Task: estimate the VASP (PBEsol) result for a crystal of silicon grown at 800 °C with gallium impurities at a density of 10^17.3 cm⁻³ (remark: an upper limit).
Answer: log10 of the compensating charge per cm³ 12

Task: estimate the HSE06+D3 result for TlBiP2S6 (P21).
Answer: formation energy -0.4 eV/atom

Q: What does r²SCAN+rVV10 give for the (111) surface of PbHfO4 (P-421m) (remark: may be polar)?
A: The surface energy is 1.6 J/m2.

Q: What does r2SCAN meta-GGA give for BaZrTeO6 (P312)?
A: The net magnetic moment is 0.0 μB/atom.

Q: What does HSE06 hybrid DFT give for Cs2PdI2Cl4 (I4/mmm)?
A: The theoretical band gap is 1.5 eV.

Q: What does r²SCAN, for its lowest face give for LaUS2 (R-3m)?
A: The surface energy is 0.72 J/m² and the work function is 2.25 eV.

Task: estimate the r2SCAN meta-GGA result for NdRu2P2 (I4/mmm).
Answer: density 8.17 g/cm³, energy above competing phases -49 meV/atom and states at Fermi level 0.45 per eV per atom

Task: estimate the DD-RSH-CAM with spin-orbit coupling result for ZnAlAsSe (R3m).
Answer: theoretical excess of the least direct gap over the band gap by DD-RSH-CAM 0.00 eV

Q: What does HSE06 with charge correction, and PBE+U band edges corrected to HSE06 give for the Hg dopant in GaN?
A: The level above the valence edge is 0.9975 eV.

Task: estimate the evGW0 from r²SCAN result for SrMo2O5(SeO3)2 (P-1).
Answer: least direct gap by evGW0 5.02 eV

Task: estimate the r2SCAN meta-GGA result for LiAc4AsTe4 (R-3m).
Answer: formation energy -1.7 eV/atom

Task: estimate the r²SCAN+rVV10 result for lithium hexafluoroplumbate (Li2PbF6) (P-31m).
Answer: volume 11 Å³/atom

Q: What does r2SCAN meta-GGA give for LaInS3 (Pnma)?
A: The density is 5.23 g/cm³, the energy above competing phases is 20 meV/atom and the cohesive energy is 4.67 eV/atom.
When LaInS3 (orthorhombic, Pbam) is measured, the density is 4.58 g/cm³ (X-ray density).

Q: What does r2SCAN meta-GGA give for LaZrSi (P4/nmm)?
A: The net magnetic moment is 0.1 μB/atom.

Q: What does a learned potential, which relaxed it where DFT didn't give for Ti6CN6 (R-3)?
A: The volume, as a learned potential alone relaxes it is 9.97 Å³ per atom, the formation energy, as a learned potential alone relaxes it is -1.500 eV per atom and the energy above rivals, as a learned potential alone relaxes it is 158 meV per atom.

Q: What does DFT (PBE) give for MoC/HfO2 (2.2 nm)/SiO2 (1 nm) with 2 Y in the cap plane and 4 Ta in the contact plane?
A: The work of separation is 4.95 J/m².

Q: What does RPBE give for CoNiSi (013) (Pnma)?
A: The adsorption energy of C by RPBE is 2.27 eV, the adsorption energy of O by RPBE is -0.16 eV and the adsorption energy of C less that of O by RPBE is 2.43 eV.

Task: estimate the r2SCAN meta-GGA result for ScBe2 (10-11) (P6/mmm).
Answer: surface energy 1.4 J/m2

Task: estimate the r2SCAN meta-GGA result for Dy5Pd2Sb (I4/mcm).
Answer: density 9.40 g/cm³, energy above competing phases 1 meV/atom and states at Fermi level 0.61 per eV per atom

Task: estimate the the study of a defect in HSE06 (on r²SCAN+rVV10's structures) result for H_i in Hf6CCl12 (R-3).
Answer: defect's acceptor level by HSE06, above the valence-band top 0.37 eV and defect's deepest level by HSE06, from the nearer band edge 0.37 eV

Q: What does VASP (PBEsol with hybrid band edges) give for Al-doped 4H-SiC (10^17.8 cm⁻³) grown at 1400 °C with an anion share of 1?
A: The log10 of the holes per cm³ is 15.75, the log10 of the compensating charge per cm³ is 12.64, the log10 of the solubility per cm³ is 19.02 and the supersaturation is -0.758 eV.

Q: What does r2SCAN meta-GGA give for CeCo2GeSi (I4mm)?
A: The theoretical band gap is 0.0 eV.

Task: estimate the HSE06 hybrid DFT result for sodium zirconate (Na2ZrO3) (C2/m).
Answer: theoretical band gap 6.1 eV

Task: estimate the r2SCAN meta-GGA result for Cs2Mg2(SO4)3 (100) (P2_13).
Answer: surface energy 0.6 J/m2